Computed values

rev-vdW-DF2//r2SCAN+rVV10 run on bare Ru(0001), (tert-butylimido)tris(dimethylamido)tantalum adsorbed on a full inhibitor layer of aniline (bound by aniline → C6H6N* + ½ H2; 1.9 per nm²), 1.57 nm² cell (remark: not checked against measurements) finished: molecular adsorption energy (negative if bound) = -0.94 eV